## Sr2Ta2O7 (C2/m)
r2SCAN results
mean distance from the Ta site to its 4 nearest neighbours: 1.886 Å

## TaSi6CGe6 (Cm)
r2SCAN results
mean distance from the Ta site to its 4 nearest neighbours: 2.525 Å